First-principles data

formula, system, theory, remark, emission width at 0 K (electron capture at charge 0) [eV]
monoclinic hafnia, "vanadium substitutional on Hf, spin magnetic moments of 1 and 2 μB in charge states 0 and -1, respectively", DFT-r2SCAN, such values missed their lab check, 0.57